Simulation summary

Compound & Symmetry & System & Method & Remark & Result \\
\hline
MoAl(110) surface & Fd-3m & film thickness 4.4 Å & r2SCAN meta-GGA & - & vacuum work function 4.55 eV \\
half-Heusler TiPtGe & - & tantalum dopant on a germanium site (Ta_{Ge}), substitution level 1/8 & r²SCANh & - & calculated maximum gap around the Fermi energy 0.647 eV; calculated energy gap between occupied and unoccupied states 0.000 eV; cell spin magnetic moment 1 μB; largest on-site spin moment 0.209 μB \\
As2SSe2 & R-3m & sheet, 2 layers & TM & - & E_vac − E_CBM 4.43 eV \\
hexagonal Ti₅Si₃ & - & nickel dopant on a titanium site (Ni_{Ti}) (15-fold site), substitution level 1/20 & HSE06 hybrid DFT & doubtful: it includes the strain energy of another functional's geometry & substitution energy E_sub 1.74 eV \\
K₅CuSb₂(10-10) surface & R-3m & film thickness 8.5 Å & r2SCAN meta-GGA & - & surface energy γ 0.38 J/m² \\
Mg₂TaPt₃(110) surface & P4/mmm & film thickness 8.1 Å & r2SCAN meta-GGA & - & surface energy γ 1.90 J/m² \\
Hg₂Zn₃S₄Se(010) surface & Cm & film thickness 3.9 Å & HSE06 hybrid DFT & - & mean NN distance 2.319 Å; film thickness (nucleus to nucleus) 2.648 Å; closest atom–atom distance 2.256 Å \\
Li₂TeI₆ & - & ultrathin sheet & DFT (PBEsol) & - & ionization potential 6.40 eV \\
Ta₅Nb₂N₇ & P-6m2 & - & PET-OMAD-S (machine-learned potential) & - & C44 184.0 GPa; polycrystalline Poisson's ratio ν (Hill average) 0.238 \\
KCl₃ & P-1 & tellurium dopant on a chlorine site (Te_{Cl}) (4-fold site), substitution level 1/24 & DD-r²SCANH & - & calculated energy gap between occupied and unoccupied states 3.211 eV; cell spin magnetic moment 1 μB; largest on-site spin moment 0.615 μB \\
MgCr₅Se₈ & F-43m & - & DFT (PBEsol) & - & formation energy from the elements -0.52 eV/atom \\
Cd₃Zn₂Se₂Te₃ & R3m & - & r2SCAN meta-GGA & - & mean atomic volume 29.9 Å³/atom \\